Calculated properties

bare Mo(110), reaction Ru(tmm)(CO)3 → C7H5O3Ru* + H* (by C-H scission; Ru(tmm)(CO)3 = tricarbonyl(trimethylenemethane)ruthenium) at a full inhibitor layer of acetic acid (bound by AcOH → C2H3O* + O* + ½ H2; 3.9 per nm²), 1.54 nm² cell, gas at 10 Pa by transition-state theory on optB88-vdW//r2SCAN+rVV10 (remark: not checked against measurements; an unconfirmed saddle; the inhibitors move aside, over an unknown barrier; with estimated vibrations) => activation energy for reaction out of the adsorbed state from the Arrhenius equation at 250 °C 0.55 eV, log10 k_fwd (k_fwd in s⁻¹, adsorbed reactant) at 250 °C 5.3, log10 of the back-reaction rate constant in s⁻¹ at 250 °C 10.1, lg of the reactive collision probability at the surface at 250 °C -7.3
amorphous SiO2 surface bearing 4.1 OH groups per nm², reaction O-H* + MoO2Cl2 → O-MoO2Cl* + HCl at a full inhibitor layer of butanoic acid (bound by nPrCOOH + OH* → C4H7O2* + H2O; 3.4 per nm²), less one molecule per cell,, 1.45 nm² cell, gas at 10 Pa by transition-state theory on HSE06-D3(BJ)//r2SCAN+rVV10 (remark: not checked against measurements; one patch of a glass that a learned potential made; the slab has a lower form; with estimated vibrations) => activation energy for reaction out of the adsorbed state from the Arrhenius equation at 400 °C 0.52 eV, log10 k_fwd (k_fwd in s⁻¹, adsorbed reactant) at 400 °C 9.3, log10 of the back-reaction rate constant in s⁻¹ at 400 °C 11.4, lg of the reactive collision probability at the surface at 400 °C -2.8
clean Cu(111), reaction Ru(EtCp)2 → C14H17Ru* + H* (by C-H scission; Ru(EtCp)2 = bis(ethylcyclopentadienyl)ruthenium) at a full inhibitor layer of 2,2,6,6-tetramethyl-3,5-heptanedione (enol) (bound by Hthd → C11H19O2* + ½ H2; 1.3 per nm²), 1.48 nm² cell, gas at 10 Pa by transition-state theory on optB88-vdW//r2SCAN+rVV10 (remark: not checked against measurements; the inhibitors move aside, over an unknown barrier; with estimated vibrations) => activation energy for reaction out of the adsorbed state from the Arrhenius equation at 250 °C 1.54 eV, log10 k_fwd (k_fwd in s⁻¹, adsorbed reactant) at 250 °C -0.9, log10 of the back-reaction rate constant in s⁻¹ at 250 °C 6.4, lg of the reactive collision probability at the surface at 250 °C -10.3
amorphous HfO2 surface bearing 6.7 OH groups per nm², reaction [C6H6N]* + HfI4 → I* + [C6H6N]HfI3 at a full inhibitor layer of aniline (bound by aniline + OH* → C6H6N* + H2O; 4.2 per nm²), less one molecule per cell,, 1.19 nm² cell, gas at 10 Pa by transition-state theory on ωB97M-V//r2SCAN+rVV10 (remark: not checked against measurements; from a constrained structure, not a true saddle; one patch of a glass that a learned potential made; the constraint may raise the top; with estimated vibrations) => activation energy for reaction out of the adsorbed state from the Arrhenius equation at 250 °C 0.54 eV, log10 k_fwd (k_fwd in s⁻¹, adsorbed reactant) at 250 °C 7.1, lg of the reactive collision probability at the surface at 250 °C -3.0
clean Ru(0001), reaction EtOH → C2H5O* + H* (by C-H scission; EtOH = ethanol), 1.01 nm² cell, gas at 10 Pa by transition-state theory on rev-vdW-DF2//r2SCAN+rVV10 (remark: this method missed its lab check on sticking probabilities) => activation energy for reaction out of the adsorbed state from the Arrhenius equation at 250 °C 0.46 eV, log10 k_fwd (k_fwd in s⁻¹, adsorbed reactant) at 250 °C 7.6, log10 of the back-reaction rate constant in s⁻¹ at 250 °C 5.8, lg of the reactive collision probability at the surface at 250 °C -1.8
clean W(110), reaction C3H9Si* + H2O → C3H10Si + OH* at a full inhibitor layer of chlorotrimethylsilane (bound by SiMe3Cl → SiC3H9* + Cl*; 2.0 per nm²), 1.48 nm² cell, gas at 10 Pa by transition-state theory on r2SCAN+rVV10 (remark: this method missed its lab check on layers' densities and losses; includes a rearrangement of the surface; the products lie above the transition state) => activation energy for reaction out of the adsorbed state from the Arrhenius equation at 250 °C 0.23 eV, log10(ν / s⁻¹) of the reaction out of the adsorbed state at 250 °C 12.6, log10 k_fwd (k_fwd in s⁻¹, adsorbed reactant) at 250 °C 10.4
amorphous Si3N4 with 4.3 NH2 and 4.3 NH per nm², reaction CHO2* + H2 → HCOOH + H* at a full inhibitor layer of HCOOH (bound by HCOOH + NH2* → CHO2* + NH3; 4.3 per nm²), 1.16 nm² cell, gas at 10 Pa by transition-state theory on rev-vdW-DF2//r2SCAN+rVV10 (remark: r2SCAN+rVV10 missed its lab check on layers' densities and losses; its edge-sharing tetrahedra may be unusually reactive; one patch of a glass that a learned potential made; the slab has a lower form) => activation energy for reaction out of the adsorbed state from the Arrhenius equation at 250 °C 1.93 eV, log10 k_fwd (k_fwd in s⁻¹, adsorbed reactant) at 250 °C -8.1, log10 of the back-reaction rate constant in s⁻¹ at 250 °C 3.5, lg of the reactive collision probability at the surface at 250 °C -21.1
H-capped silicon (100)-(2×1) surface, one H on each atom of the dimers, reaction Mo(cht)(CO)3 → Mo(cht)(CO)2* + CO (Mo(cht)(CO)3 = tricarbonyl(cycloheptatriene)molybdenum), 1.18 nm² cell, gas at 10 Pa by transition-state theory on HSE06-D3(BJ)//r2SCAN+rVV10 (remark: r2SCAN+rVV10 missed its lab check on sticking probabilities; with estimated vibrations) => activation energy for reaction out of the adsorbed state from the Arrhenius equation at 250 °C 1.56 eV, log10 k_fwd (k_fwd in s⁻¹, adsorbed reactant) at 250 °C -2.0, log10 of the back-reaction rate constant in s⁻¹ at 250 °C 5.4, lg of the reactive collision probability at the surface at 250 °C -14.2